Simulation summary

O vacancy near the interface of HfO2/SiO2 on Si(001) (model 2), 0.8 Å into the amorphous SiO2 from interface 1, the upper (001) face of Si against SiO2, total charge 0, reaction: Si-Si + H2O → Si-OH + H-Si by r2SCAN + transition-state theory with a kT/h prefactor (remark: one path at one site in one model; not checked against measurements) -> log10 of the ZPE-corrected forward rate constant in s⁻¹ at 125 °C 0.0, log10 of the ZPE-corrected forward rate constant in s⁻¹ at 400 °C 5.5, base-10 logarithm of the reverse rate constant (s⁻¹) including zero-point energy at 125 °C -23.0, base-10 logarithm of the reverse rate constant (s⁻¹) including zero-point energy at 400 °C -8.1
•Ga≡N3 defect near the interface of SiO$_{2}$ on polar-face GaN, 0.7 Å into the GaN from interface 1, the Ga face, (0001), of GaN against SiO2, total charge 0, reaction: Ga• + H2 → Ga-H + H by LC-ωPBE + transition-state theory with a kT/h prefactor (remark: one path at one site in one model; the released atom ends up bonded, not free; more than one step, with one saddle converged; the reactants have a lower arrangement; not checked against measurements) -> log10 of the ZPE-corrected forward rate constant in s⁻¹ at 125 °C 6.9, log10 of the ZPE-corrected forward rate constant in s⁻¹ at 400 °C 9.6
oxygen vacancy (V_O) close to the interface between amorphous Al$_{2}$O$_{3}$ and amorphous In$_{3}$GaZn$_{2}$O$_{8}$, 5.2 Å into the amorphous Al2O3 from interface 1, total charge +2, reaction: H in the O vacancy + H on a nearby anion → the vacancy + H2 by r2SCAN + transition-state theory with a kT/h prefactor (remark: one path at one site in one model; may include a change elsewhere in the stack; not checked against measurements) -> log10 of the ZPE-corrected forward rate constant in s⁻¹ at 125 °C -16.3, log10 of the ZPE-corrected forward rate constant in s⁻¹ at 400 °C -4.1, base-10 logarithm of the reverse rate constant (s⁻¹) including zero-point energy at 125 °C -1.1, base-10 logarithm of the reverse rate constant (s⁻¹) including zero-point energy at 400 °C 4.8
O vacancy near the interface of SiO$_{2}$ on Si-strained Si$_{0.75}$Ge$_{0.25}$(001), 5.7 Å into the amorphous SiO2 from interface 1, total charge 0, reaction: Si-Si + H2O → Si-OH + H-Si by r2SCAN + transition-state theory with a kT/h prefactor (remark: one path at one site in one model; not checked against measurements) -> log10 of the ZPE-corrected forward rate constant in s⁻¹ at 125 °C -4.1, log10 of the ZPE-corrected forward rate constant in s⁻¹ at 400 °C 3.1, base-10 logarithm of the reverse rate constant (s⁻¹) including zero-point energy at 125 °C -27.0, base-10 logarithm of the reverse rate constant (s⁻¹) including zero-point energy at 400 °C -10.5
oxygen vacancy (V_O) close to the interface between amorphous HfO$_{2}$ and amorphous Al$_{2}$O$_{3}$, 0.1 Å into the amorphous Al2O3 from interface 1, total charge +1, reaction: H in the O vacancy → the vacancy + H on a nearby anion by HSE06 + transition-state theory with a kT/h prefactor (remark: one path at one site in one model; not checked against measurements) -> log10 of the ZPE-corrected forward rate constant in s⁻¹ at 125 °C -17.1, log10 of the ZPE-corrected forward rate constant in s⁻¹ at 400 °C -4.6, base-10 logarithm of the reverse rate constant (s⁻¹) including zero-point energy at 125 °C 10.9, base-10 logarithm of the reverse rate constant (s⁻¹) including zero-point energy at 400 °C 12.0
Si_3≡C• defect near the interface of SiO$_{2}$ on the polar faces of 4H-SiC, 0.8 Å into the 4H-SiC from interface 2, the C face, (000-1), of 4H-SiC against SiO2, total charge 0, reaction: C• + H2 → C-H + H by HSE06 + transition-state theory with a kT/h prefactor (remark: one path at one site in one model; this method missed its lab check) -> log10 of the ZPE-corrected forward rate constant in s⁻¹ at 125 °C 5.3, log10 of the ZPE-corrected forward rate constant in s⁻¹ at 400 °C 8.6, base-10 logarithm of the reverse rate constant (s⁻¹) including zero-point energy at 125 °C 6.4, base-10 logarithm of the reverse rate constant (s⁻¹) including zero-point energy at 400 °C 9.3
silicon dangling bond with two Si neighbors and one O neighbor, near the interface of a Hf$_{0.5}$Zr$_{0.5}$O$_{2}$/SiO$_{2}$ bilayer on Si(001), 0.6 Å into the Si from interface 1, the upper (001) face of Si against SiO2, total charge 0, reaction: Si• + H2 → Si-H + H by r2SCAN + transition-state theory with a kT/h prefactor (remark: one path at one site in one model; the released atom ends up bonded, not free; the same calculation in HSE06 missed its lab check) -> log10 of the ZPE-corrected forward rate constant in s⁻¹ at 125 °C 3.8, log10 of the ZPE-corrected forward rate constant in s⁻¹ at 400 °C 7.7, base-10 logarithm of the reverse rate constant (s⁻¹) including zero-point energy at 125 °C 6.0, base-10 logarithm of the reverse rate constant (s⁻¹) including zero-point energy at 400 °C 9.1
an O vacancy near the interface of Si4O5N2 on Si(001), 1.9 Å into the amorphous Si4O5N2 from interface 1, total charge 0, reaction: among the atoms of Si-Si + H2O, a step that breaks Si-Si and O-H and forms Si-H and Si-H by r2SCAN + transition-state theory with a kT/h prefactor (remark: one path at one site in one model; a more direct path may be much lower; not checked against measurements) -> log10 of the ZPE-corrected forward rate constant in s⁻¹ at 125 °C 4.3, log10 of the ZPE-corrected forward rate constant in s⁻¹ at 400 °C 8.0, base-10 logarithm of the reverse rate constant (s⁻¹) including zero-point energy at 125 °C 4.9, base-10 logarithm of the reverse rate constant (s⁻¹) including zero-point energy at 400 °C 8.4
oxygen vacancy (V_O) close to the interface between amorphous Al$_{2}$O$_{3}$ and amorphous InGa$_{3}$Zn$_{2}$O$_{8}$, 5.2 Å into the amorphous Al2O3 from interface 1, total charge +1, reaction: H in the O vacancy → the vacancy + H on a nearby anion by r2SCAN + transition-state theory with a kT/h prefactor (remark: one path at one site in one model; not checked against measurements) -> log10 of the ZPE-corrected forward rate constant in s⁻¹ at 125 °C -17.9, log10 of the ZPE-corrected forward rate constant in s⁻¹ at 400 °C -5.1
regular O atom near the interface of Al2O3 on cation-terminated In0.5Ga0.5As(001), 0.6 Å into the amorphous Al2O3 from interface 2, the lower cation-terminated (001) face of In0.5Ga0.5As against Al2O3, total charge +1, reaction: H in a bond of the channel → H on the interface's O by HISS + transition-state theory with a kT/h prefactor (remark: one path at one site in one model; the bonds that change differ from those named; not checked against measurements) -> log10 of the ZPE-corrected forward rate constant in s⁻¹ at 125 °C 3.0, log10 of the ZPE-corrected forward rate constant in s⁻¹ at 400 °C 7.3, base-10 logarithm of the reverse rate constant (s⁻¹) including zero-point energy at 125 °C -2.7, base-10 logarithm of the reverse rate constant (s⁻¹) including zero-point energy at 400 °C 3.9
trivalent silicon defect (neighbors: 2 Ge + 1 Si) near the interface of Si-lattice-matched strained Si$_{0.75}$Ge$_{0.25}$(001) with a HfO$_{2}$-on-SiO$_{2}$ dielectric, 0.6 Å into the Si0.75Ge0.25 from interface 4, the lower (001) face of Si0.75Ge0.25 against SiO2, total charge 0, reaction: Si-H + H′2 → Si-H′ + HH′ by RPBE + transition-state theory with a kT/h prefactor (remark: one path at one site in one model; the same calculation in HSE06 missed its lab check) -> log10 of the ZPE-corrected forward rate constant in s⁻¹ at 125 °C -16.3, log10 of the ZPE-corrected forward rate constant in s⁻¹ at 400 °C -4.1, base-10 logarithm of the reverse rate constant (s⁻¹) including zero-point energy at 125 °C -16.2, base-10 logarithm of the reverse rate constant (s⁻¹) including zero-point energy at 400 °C -4.1
regular In-O bond near the a-Al$_{2}$O$_{3}$/a-InGaZnO$_{4}$ interface, 2.0 Å into the amorphous InGaZnO4 from interface 1, total charge 0, reaction: In-O + H2O → In-OH + H-O by HSE06 + transition-state theory with a kT/h prefactor (remark: one path at one site in one model; the bonds that change differ from those named; not checked against measurements) -> log10 of the ZPE-corrected forward rate constant in s⁻¹ at 125 °C 9.3, log10 of the ZPE-corrected forward rate constant in s⁻¹ at 400 °C 11.0, base-10 logarithm of the reverse rate constant (s⁻¹) including zero-point energy at 125 °C 7.1, base-10 logarithm of the reverse rate constant (s⁻¹) including zero-point energy at 400 °C 9.7
a regular O atom near the interface of amorphous SiO2 on amorphous InGaZnO4, 5.6 Å into the amorphous SiO2 from interface 1, total charge +1, reaction: O-H → H on another O, sought towards the channel's middle by HSE06 + transition-state theory with a kT/h prefactor (remark: one path at one site in one model; not checked against measurements) -> log10 of the ZPE-corrected forward rate constant in s⁻¹ at 125 °C 9.9, log10 of the ZPE-corrected forward rate constant in s⁻¹ at 400 °C 11.3
oxygen vacancy (V_O) close to the interface between amorphous Al$_{2}$O$_{3}$ and amorphous InGaZn$_{4}$O$_{7}$, 1.9 Å into the amorphous Al2O3 from interface 1, total charge +2, reaction: H in the O vacancy + H on a nearby anion → the vacancy + H2 by r2SCAN + transition-state theory with a kT/h prefactor (remark: one path at one site in one model; the reactants have a lower arrangement; not checked against measurements) -> log10 of the ZPE-corrected forward rate constant in s⁻¹ at 125 °C 8.2, log10 of the ZPE-corrected forward rate constant in s⁻¹ at 400 °C 10.4
an O vacancy near the interface of Al2SiO5 on GaN(0001), 5.0 Å into the amorphous Al2SiO5 from interface 1, the Ga face, (0001), of GaN against Al2SiO5, total charge +1, reaction: H in the O vacancy → the vacancy + H on a nearby anion by HSE06 + transition-state theory with a kT/h prefactor (remark: one path at one site in one model; not checked against measurements) -> log10 of the ZPE-corrected forward rate constant in s⁻¹ at 125 °C -18.0, log10 of the ZPE-corrected forward rate constant in s⁻¹ at 400 °C -5.2
regular Hf-O bond near the a-HfO$_{2}$/a-InGaZnO$_{4}$ interface, 1.5 Å into the amorphous HfO2 from interface 2, total charge 0, reaction: Hf-O + H2 → Hf-H + H-O by r2SCAN + transition-state theory with a kT/h prefactor (remark: one path at one site in one model; more than one step, with one saddle converged; not checked against measurements) -> log10 of the ZPE-corrected forward rate constant in s⁻¹ at 125 °C 2.3, log10 of the ZPE-corrected forward rate constant in s⁻¹ at 400 °C 6.9, base-10 logarithm of the reverse rate constant (s⁻¹) including zero-point energy at 125 °C 8.6, base-10 logarithm of the reverse rate constant (s⁻¹) including zero-point energy at 400 °C 10.6